LAK on r2SCAN geometries run on amorphous indium-gallium oxide (1:5 In:Ga), Ga atom (neighbours O at 1.80, 1.84, 1.90 and 2.11 Å; nearest metal Ga at 2.96 Å; 1.79 Å from the defect) at an O vacancy (charge +2; the missing O was bonded to 3 Ga; nearest metals Ga at 1.8 Å, Ga at 1.9 Å, Ga at 3.3 Å, Ga at 3.5 Å and Ga at 3.6 Å) (remark: such values missed their lab check; a learned potential made the glass; includes a lasting rearrangement of the glass) finished: ⁷¹Ga QCC (C_Q) = 47.4 MHz, quadrupole asymmetry parameter η = 0.69
r2SCAN run on amorphous gallium-zinc oxide (1:2 Ga:Zn), Ga atom (bonded to 4 O; 3.92 Å from the defect) at an O vacancy holding one H (charge +1; as H on metal; the missing O was bonded to 1 Ga and 3 Zn; nearest metals Ga at 1.8 Å, Zn at 2.3 Å, Zn at 2.4 Å, Zn at 2.5 Å and Zn at 3.6 Å) (remark: not checked against measurements; a learned potential made the glass; without the cell's charged background, about 0.2 eV higher per unit of positive charge; with the core hole its sign may differ) finished: initial-state Ga 1s core-level shift (CLS) from the mean Ga binding energy in the defect-free film = 0.23 eV, ΔE_B(Ga 1s, initial state) with respect to the same site in the defect-free cell = -0.07 eV
PBEsol run on a-InGaZnO4 terminated by OH at an areal density of 6.9 nm⁻², band of the Ga-O stretch of OH bonded to Ga (the higher in wavenumber of 2 such; one mode per cell) at the reacting site before the step O-H* + WF6 → O-WF5* + HF, in-plane cell area of 1.2 nm² (remark: not checked against measurements; one small patch, and a learned potential made the glass) finished: IR intensity per cell with the field normal to the surface = 23 km/mol
HSE06 run on cubic BAs, pair made of interstitial H and a substitutional Si impurity at the As site, lowest formation energy configuration for each q (remark: the pair may not be bound; not checked against measurements) finished: lowest eigenvalue of the elastic dipole tensor in charge state -2, with the Fermi level at the VBM (positive for lattice expansion) = 1.8 eV, intermediate principal value of the force dipole tensor (elastic dipole, positive for dilation of the crystal) in the -2 charge state, E_F at the valence band top = 2.1 eV, highest principal component of the elastic dipole tensor, P_max (charge state -2, Fermi level at the valence band maximum, positive for expansion of the host) = 8.9 eV
r2SCAN run on amorphous gallium-zinc oxide (2:1 Ga:Zn), O atom (bonded to 3 Ga; 3.38 Å from the defect) at an O vacancy with two H 3.4 and 5.8 Å away (charge +2; as one H on metal and a hydroxyl; the missing O was bonded to 2 Ga and 1 Zn; the metals nearest to the vacant site are Ga at 1.7 Å, Ga at 2.0 Å, Zn at 2.2 Å, Ga at 3.3 Å and Zn at 3.4 Å) (remark: not checked against measurements; a learned potential made the glass; includes a lasting rearrangement of the glass; without the cell's charged background, about 0.2 eV higher per unit of positive charge; with the core hole its sign may differ) finished: initial-state O 1s core-level shift (CLS) from the mean O binding energy in the defect-free film = 0.31 eV, ΔE_B(O 1s, initial state) with respect to the same site in the defect-free cell = -0.06 eV
G0W0@ωB97X-D3(BJ)//ωB97X-D3(BJ) run on gaseous CuCl(PH3), name: chloro(phosphine)copper (remark: not checked against measurements) finished: BE of occupied level 7 (levels counted from the highest, degeneracies grouped) = 15.7 eV, BE of occupied level 8 (levels counted from the highest, degeneracies grouped) = 22.7 eV, BE of occupied level 9 (levels counted from the highest, degeneracies grouped) = 22.8 eV
ωB97M-V/SMD//B3LYP-D4 with no outer waters run on [Cr(C3H4N2)2(H2O)4]³⁺ complex in water, octahedral, quartet, ligand bound by 2 ring N, protonated at ring N ×2; ligand, in any protonation state: imidazole finished: Cr–N(ring) Wiberg bond index = 0.46, smallest Cr–O(water) Wiberg bond index (WBI) = 0.30, maximum chromium–water bond order (Wiberg) = 0.35
rev-vdW-DF2 on r2SCAN+rVV10 geometries run on hydrogenated amorphous silicon carbonitride (SiCN:H) with 21% H (modelled as Si46N32C26H28), reaction Si-H + H2 → Si-H + H2 of one molecule with one Si-H bond, at one 1.49 Å bond picked for a low transition state, with the attacked Si bonded to 1 H, 1 N and 2 C, and the leaving H to 1 Si (remark: the same calculation in r2SCAN+rVV10 missed its lab check on reaction energies; the glass is a bond-switching model; this glass's gap and easiest reactions may be those of defects; an exchange, so it measures only a rearrangement of the glass) finished: reaction energy E_rxn (w.r.t. the isolated molecule and bare glass, by-product outgassed, negative if downhill) = 0.00 eV
transition-state theory on HSE06-D3(BJ)//r2SCAN+rVV10 run on clean Ge(100)-p(2×2) with buckled dimers, reaction TiCl3* → TiCl2* + Cl* (further dissociation; following TiCl4 → TiCl3* + Cl*; the grafted Ti is bonded to two Ge of the surface), A = 1.28 nm² per surface cell (remark: not checked against measurements; a spin crossing wasn't calculated) finished: log10 k (k in s⁻¹) at 100 °C = -2.8, log10 k (k in s⁻¹) at 200 °C = 0.4, log10 k (k in s⁻¹) at 300 °C = 2.5, log10 k (k in s⁻¹) at 400 °C = 4.0
r2SCAN+rVV10 run on O-deficient, C-doped tetragonal HfO2 (P42/nmc) with 1.56% C on anion sites and 1.56% compensating vacancies on O sites, Hf32CO62 cell at its equilibrium lattice parameters (remark: the tetragonal cell is distorted, and is tetragonal only on average; the atoms moved further after the cell was relaxed, which leaves some stress) finished: Hf effective coordination number = 6.5, mean bond length at Hf sites = 2.129 angstrom, O effective coordination number = 3.3, mean bond length at O sites = 2.131 angstrom, C effective coordination number = 4.0, mean bond length at C sites = 2.148 angstrom
r2SCAN ΔSCF on r2SCAN+rVV10 geometries run on α-Al2O3 (0001) (hydroxylated, bridging OH: 15.3 nm⁻²), Cl atom (bonded to 2 Al; accepting an H bond from O) of intact adsorbed Al2Cl6, at a coverage of 0.73/nm² (remark: not checked against measurements; partly dissociated, with a bond stretched by over 18%) finished: ΔE_B(Cl 2p3/2) relative to Cl bound to 2 Al in Al2Cl6(g) = -4.34 eV, ΔBE_initial(Cl 2p3/2) vs. Cl bonded to 2 Al in Al2Cl6(g) = -3.39 eV, screening contribution to the Cl 2p3/2 binding energy shift with respect to Cl bound to 2 Al atoms in gaseous Al2Cl6 = -0.95 eV
PBEsol (partly with r2SCAN force constants) + T-matrix and Boltzmann transport run on rutile SnO2 [P42/mnm], Co on Sn's site, neutral, 1 unpaired electron, 1e20 defects/cm³, averaged over directions (remark: the same calculation in r2SCAN missed its lab check; leaves out scattering by the defect's spin or reorientation; sensitive to a small gap between the defect's levels) finished: LTC at 300 K with a 20 nm boundary MFP = 9.44 W/mK, LTC at 300 K with a 100 nm boundary MFP = 16.8 W/mK, LTC at 300 K with a 1000 nm boundary MFP = 25.6 W/mK
HSE06//r2SCAN+rVV10 run on GaN(0001) with 75% of the surface Ga atoms terminated by OH and 25% by H2O, after adsorption of 5.7 HF/nm², reaction HF(g) → HF(surface, split or whole), surface area of 1.05 nm² per cell (remark: not checked against measurements; a rebuilt layer, which a real surface needn't reach; the polar slab has an unscreened field; the starting surface has a lower form) finished: cumulative average reaction energy up to this coverage, starting from zero = -1.15 eV, average ΔE of reaction over the coverage range from 3.8 per nm² to the present coverage = -0.68 eV
HSE06 on r2SCAN geometries run on amorphous 2:1:3 indium-gallium-zinc oxide, O atom (bonded to 2 In, 1 Ga and 1 Zn at 1.84 to 2.20 Å), defect-free, melt-quenched sample 3 (remark: such values missed their lab check; a learned potential made the glass) finished: oxygen-17 quadrupolar coupling C_Q = -1.80 MHz
RPBE//r2SCAN+rVV10 run on hexagonal La2O3(0001) + 11.6 HCl/nm² (adsorbed on the bare surface), removal of one surface atom as LaCl3(g), surface area of 1.20 nm² per cell (remark: not checked against measurements; a rebuilt layer, which a real surface needn't reach; an upper bound) finished: E_rem, lowest value among the sites found, any ligands sourced from the surface = 1.73 eV
HSE06 run on zircon-type ZrSiO4, missing Si atom, charge 0, spin 1, about C1 symmetry, nucleus: O with 1 Si at 1.64 Å and 2 Zr at 2.17 to 2.24 Å, 2.65 Å from the atom with the most spin (remark: a lower, rearranged state exists; the state is in doubt) finished: ¹⁷O Fermi contact term = -2.62 MHz, anisotropic ¹⁷O hyperfine coupling constant b (A∥ = a + 2b) = -1.95 MHz, nuclear quadrupole coupling constant of ¹⁷O = -2.46 MHz, η = 0.73, site spin magnetisation (Voronoi-cell integration) = 0.018 electrons, s contribution to the site's PAW-sphere spin magnetisation = 0.001 electrons
r2SCAN+rVV10 run on hydroxylated monoclinic HfO2(-111), with 2.3 terminal OH and 2.3 bridging OH per nm², reaction O-H* + ZrI4 → O-ZrI3* + HI (first ligand exchange), 1.31 nm² cell (remark: not checked against measurements; other bonds change too) finished: ΔE_rxn (separated reactants → separated products) = -1.78 eV, relative energy of the adsorbed product state before desorption (separated reactants = 0) = -2.48 eV, energy cost of releasing the product molecule from the surface into the gas phase = 0.71 eV
r2SCAN run on O-deficient, Nd-doped monoclinic HfO2 (P21/c), 6.25% of cation sites holding Nd and 1.56% of O sites empty for charge neutrality, in-plane cell vectors of the polar phase's (111) plane scaled by +2% biaxial strain, own orientation of lowest energy, one special quasi-random Hf30Nd2O63 cell (remark: not checked against measurements) finished: ΔE relative to the polar Pca2_1 film = -7.2 meV per formula unit
PBEsol ΔSCF on HSE06 geometries run on 4H-SiC/SiO2 heterostructure formed on the polar faces, C atom (bonded to 3 Si at 1.84 to 1.90 Å and 1 Sb at 2.14 Å; bonded to the added Sb; 1.4 Å into the 4H-SiC from the interface at the Si face (0001) of 4H-SiC) at a Si dangling bond (backed by three C) with Sb in place of the Si (charge 0; 0.3 Å into the 4H-SiC from the interface at the Si face (0001) of 4H-SiC) in a stack (remark: atoms' shifts narrowly missed their lab check; one small model of the interface) finished: ΔBE(C 1s) vs. the interior average of defect-free 4H-SiC = -0.04 eV, initial-state C 1s CLS vs. the mean line of the defect-free 4H-SiC interior = 0.07 eV, C 1s binding energy shift due to final-state effects, relative to the average inside the 4H-SiC with the defect absent = -0.11 eV
HSE06-D3(BJ)//r2SCAN+rVV10 run on β-ZrF4(100) with one added ZrF4 unit, reaction Zr* + 4 F* + 2 H2(g) → ZrH2F2(g) + 2 HF(g) at the added Zr atom (originally bonded to 6 F), surface area of 1.54 nm² per cell (remark: r2SCAN+rVV10 missed its lab check on which materials etch) finished: overall ΔE per removed atom = 5.89 eV
RPBE//rev-vdW-DF2 run on Mo(C6H6)2 on Si-terminated Mo5Si3(110) (remark: the same calculation in rev-vdW-DF2 missed its lab check) finished: E_ads (negative if bound) = -0.16 eV, formation energy w.r.t. Mo(s) + CH4(g) + H2(g) = 15.67 eV
r2SCAN + T-matrix run on 4H-SiC, interstitial Pt, 4H, neutral charge state (remark: not checked against measurements) finished: lowest phonon scattering resonance frequency (sharp or broad) from phase-shift analysis = 2.8 THz
r2SCAN on HSE06 geometries run on zircon-type HfSiO4, pair made of a substitutional Ti impurity at the Hf site and a substitutional Al impurity at the Si site, charge +1, spin 1, about C1 symmetry, nucleus: Al with 4 O at 1.69 to 1.80 Å, part of the defect, 1.8 Å from the atom with the most spin (remark: the isotropic part lacks core polarization) finished: a_iso(²⁷Al) = -21.2 MHz, ²⁷Al dipolar hyperfine coupling b (A_∥ = a_iso + 2b) = 0.58 MHz
ωB97M-V/C-PCM//B3LYP-D4 run on Si-C bond scission in Si(OH)F2-CH3 (low-k SiCOH cluster model) by aqueous F⁻ in the presence of NH4⁺, 1 M pre-complexed etchant, +3 explicit H2O, associative route, alternative to the lowest route found (remark: this method missed its lab check) finished: ΔG‡ at 25 °C (maximum rise in G from the reactants or any prior minimum) = 149.3 kJ mol⁻¹
HSE06 on r2SCAN geometries run on amorphous 5:1:6 indium-gallium-zinc oxide, O atom (bonded to 1 In and 3 Zn at 1.96 to 2.13 Å), defect-free, melt-quenched sample 6 (remark: such values missed their lab check; a learned potential made the glass) finished: oxygen-17 quadrupolar coupling C_Q = 2.63 MHz
HSE06 run on SiO2 on InGaZnO4 (both amorphous, model 2), Si atom (bonded to 1 F at 1.58 Å and 3 O at 1.62 to 1.64 Å; bonded to the added F; 0.9 Å into the amorphous SiO2 from the interface) at an O vacancy with added 2 F (charge 0; at the interface) in a stack (remark: one small model of the interface) finished: ground-state IAO charge of Si = 1.84 e
r2SCAN+rVV10 run on B2H6/Cu2O(111), clean surface, intact molecule, surface coverage 0.81 nm^-2 (remark: at best metastable, as a reacted form is lower in r2SCAN+rVV10) finished: shortest bond from adsorbate B to surface Cu = 2.18 angstrom, shortest bond from adsorbate H to surface Cu = 1.60 angstrom, largest change in boron-hydrogen bond length on adsorption = 0.073 angstrom
rev-vdW-DF2 with HSE06 band edges run on galena (PbS) [Fm-3m], W on Pb's site, with the pure elements as reservoirs (remark: not checked against measurements) finished: formation energy for E_F in the middle of the band gap = 1.82 eV, most stable charge state with the Fermi level at midgap = 4 e
harmonic transition-state theory on RPBE//rev-vdW-DF2 run on surface reaction SiH2I2* → SiHI2* + H* over IrSi(011), Si-terminated, axes b < a < c, with a preadsorbed F density of 5.1 per nm², in-plane cell area 1.57 nm² (remark: the saddle is mainly another motion than the bond's breaking) finished: common logarithm of the rate constant of the back reaction in s⁻¹ per site, at 300 °C and unit coverages = 0.7
r2SCAN run on amorphous indium-zinc oxide (5:1 In:Zn), O atom (bonded to 3 In and 1 Zn; 2.59 Å from the defect) at an O vacancy (charge 0; the missing O was bonded to 2 In and 1 Zn; nearest metals Zn at 1.7 Å, In at 2.1 Å, In at 2.5 Å, Zn at 2.7 Å and In at 3.0 Å) (remark: such values missed their lab check; a learned potential made the glass; it may ionize in a larger cell) finished: oxygen-17 quadrupolar coupling C_Q = -1.42 MHz, quadrupole asymmetry parameter η = 0.26
optB88-vdW//rev-vdW-DF2 run on (CH3)3CNH2* → (CH3)3CNH* + H* on Mo(110) already carrying 10.7 × 10¹⁴ O adatoms/cm², in-plane cell area 1.12 nm² (remark: the same calculation in rev-vdW-DF2 missed its lab check on clean surfaces' barriers; the layer has a lower arrangement that the search missed; the barrier may be too high, as the path starts above the reactants' lowest state; the layer rearranges into a higher form than its reference, and a lower one may exist) finished: transition-state energy relative to the adsorbed reactant = 1.43 eV, ΔE_TS relative to the clean surface (gas-phase reference for both) = 0.52 eV
LDA + Kubo-Greenwood on PBEsol geometries run on NiAl [#221], random substitution of nickel by copper, c = 25.0/100 per lattice site, or 50% relative to Ni sites only, static ions, directional average finished: ρ_res = 6.7 μΩ-cm, ratio of residual resistivity ρ_0 to defect content = 0.27 μΩ cm per % of sites